{"compound": "gallium nitride", "system": "K interstitial, in the lowest-energy configuration along its migration path", "method": "HSE06", "remark": "not checked against measurements", "relaxation volume in charge state +1 with the Fermi level at the valence band maximum [Å³]": 22.2, "relaxation volume for q = +1, EF at the CBM [Å³]": 28.3}
{"compound": "β-silicon nitride", "system": "Si antisite on the N site, energetically preferred configuration in each charge state", "method": "r2SCAN", "remark": "not checked against measurements", "relaxation volume in charge state -1 with the Fermi level at the valence band maximum [Å³]": 12.2, "relaxation volume for q = -1, EF at the CBM [Å³]": 9.9, "gradient of formation energy against tensile biaxial strain, (001) plane, charge -1, p-type limit (EF at VBM) [meV/%]": -260, "minimum ∂E_form/∂ε over orientations, uniaxial tension along [100] with lateral relaxation, charge state -1, Fermi level at Ev [meV/%]": -224, "upper limit over orientations of the formation energy vs. tensile strain slope, uniaxial stress along [100], charge -1, Fermi energy at the valence band edge [meV/%]": 111}
{"compound": "α-quartz SiO2", "space_group": "P3221", "system": "interstitial Hf, in the lowest form on its migration path", "method": "HSE06", "remark": "depends on the cell's size; a rival form or path lies close; not checked against measurements", "relaxation volume in charge state +4 with the Fermi level at the valence band maximum [Å³]": -38.4, "relaxation volume for q = +4, EF at the CBM [Å³]": 29.0}
{"compound": "baddeleyite-type hafnium oxide", "system": "pair made of O-site F and O-site F, energetically preferred configuration in each charge state", "method": "DD-r²SCAN", "remark": "the pair may not be bound; not checked against measurements", "relaxation volume in charge state +2 with the Fermi level at the valence band maximum [Å³]": -0.6, "relaxation volume for q = +2, EF at the CBM [Å³]": 1.9, "gradient of formation energy against tensile biaxial strain, (001) plane, charge +2, p-type limit (EF at VBM) [meV/%]": 16, "formation energy strain slope, uniaxial tension ∥ [100], q = +2, EF − E_VBM = 0 [meV/%]": 69}
{"compound": "tetragonal tungsten disilicide", "space_group": "#139", "system": "off-center H on the W site", "method": "r2SCAN", "defect relaxation volume (225-site supercell) [Å³]": 0.1, "d_min(defect–Si) [Å]": 1.53, "off-center displacement of the H defect atom [Å]": 1.24, "Bader charge of the H defect atom [e]": -0.68}
{"compound": "diamond cubic Si", "space_group": "Fd-3m", "system": "C on Si's site next to a vacancy of Si, in its lowest form at each charge", "method": "DD-r²SCAN", "relaxation volume in charge state -1 with the Fermi level at the valence band maximum [Å³]": -31.5, "relaxation volume for q = -1, EF at the CBM [Å³]": -28.8, "(dE_f/dε_∥)_min over orientations, (001) biaxial strain, tension positive, q = -1, EF = E_VBM [meV/%]": 196, "upper bound over defect orientations of the formation energy change per unit tensile biaxial strain in the (001) plane, charge -1, Fermi level at VBM [meV/%]": 348, "minimum ∂E_form/∂ε over orientations, uniaxial tension along [110] with lateral relaxation, charge state -1, Fermi level at Ev [meV/%]": 24, "upper limit over orientations of the formation energy vs. tensile strain slope, uniaxial stress along [110], charge -1, Fermi energy at the valence band edge [meV/%]": 301}
{"compound": "aluminum nitride", "system": "pair made of a N monovacancy and N-site O, energetically preferred configuration in each charge state", "method": "DD-r²SCAN", "remark": "not checked against measurements", "relaxation volume in charge state +1 with the Fermi level at the valence band maximum [Å³]": -1.1, "relaxation volume for q = +1, EF at the CBM [Å³]": 5.9, "gradient of formation energy against tensile biaxial strain, (001) plane, charge +1, p-type limit (EF at VBM) [meV/%]": 139, "minimum ∂E_form/∂ε over orientations, uniaxial tension along [100] with lateral relaxation, charge state +1, Fermi level at Ev [meV/%]": 32, "upper limit over orientations of the formation energy vs. tensile strain slope, uniaxial stress along [100], charge +1, Fermi energy at the valence band edge [meV/%]": 84}
{"compound": "sapphire (alumina)", "system": "Al-site Mo, energetically preferred configuration in each charge state", "method": "r2SCAN", "remark": "not checked against measurements", "relaxation volume in charge state -1 with the Fermi level at the valence band maximum [Å³]": 11.0, "relaxation volume for q = -1, EF at the CBM [Å³]": 3.1}
{"compound": "monoclinic zirconia", "system": "Zr-site Mn, energetically preferred configuration in each charge state", "method": "r2SCAN", "remark": "not checked against measurements", "relaxation volume in charge state -2 with the Fermi level at the valence band maximum [Å³]": 4.2, "relaxation volume for q = -2, EF at the CBM [Å³]": 4.0}
{"compound": "CoSi", "space_group": "P213", "system": "interstitial Si, in an open site, not as a dumbbell, lowest such form found", "method": "r2SCAN", "defect relaxation volume (128-site supercell) [Å³]": 19.7}
{"compound": "monoclinic HZO", "space_group": "#7", "system": "O-site F, atomically ordered alloy, global-minimum geometry for each charge state q", "method": "r2SCAN", "remark": "not checked against measurements", "relaxation volume of the defect with charge 0 [Å³]": 2.7}
{"compound": "cubic scandium oxide", "system": "pair made of a Sc monovacancy and Sc-site B, in the lowest-energy configuration along its migration path", "method": "r2SCAN", "remark": "a rival form or path lies close; not checked against measurements", "relaxation volume in charge state -3 with the Fermi level at the valence band maximum [Å³]": 7.0, "relaxation volume for q = -3, EF at the CBM [Å³]": 3.1}
{"compound": "TaC", "space_group": "Fm-3m", "system": "interstitial B, most stable site, B next to 3 C and 1 Ta", "method": "r2SCAN", "remark": "rough, from a coarse k-mesh", "defect relaxation volume [Å³]": 7.3}
{"compound": "C16 copper dialuminide", "system": "Al-site Ge", "method": "PBEsol", "remark": "not checked against measurements", "defect relaxation volume [Å³]": 0.9, "biaxial strain coefficient of the formation energy, (001) plane, tensile strain positive [meV/%]": 16, "strain coefficient of the formation energy for uniaxial stress along [100], tension positive [meV/%]": 5}
{"compound": "β-gallium oxide", "system": "pair made of interstitial O and Ga-site Ti, energetically preferred configuration in each charge state", "method": "DD-r²SCAN", "remark": "the pair may not be bound; not checked against measurements", "relaxation volume in charge state +2 with the Fermi level at the valence band maximum [Å³]": 9.3, "relaxation volume for q = +2, EF at the CBM [Å³]": 23.6}
{"compound": "tetragonal zirconium silicate", "space_group": "#141", "system": "pair made of the H interstitial and a Si monovacancy, energetically preferred configuration in each charge state", "method": "DD-r²SCAN", "remark": "not checked against measurements", "relaxation volume in charge state -3 with the Fermi level at the valence band maximum [Å³]": 9.2, "relaxation volume for q = -3, EF at the CBM [Å³]": -3.7, "gradient of formation energy against tensile biaxial strain, (001) plane, charge -3, p-type limit (EF at VBM) [meV/%]": -108, "minimum ∂E_form/∂ε over orientations, uniaxial tension along [100] with lateral relaxation, charge state -3, Fermi level at Ev [meV/%]": -64, "upper limit over orientations of the formation energy vs. tensile strain slope, uniaxial stress along [100], charge -3, Fermi energy at the valence band edge [meV/%]": -39}